optB88-vdW predicts that CsCl-type iron rhodium has a K0 of 203 GPa.
MACE-MPA-0 (machine-learned potential) gives monoclinic AuB₃O₆ (space group #5) a K0 of 68 GPa.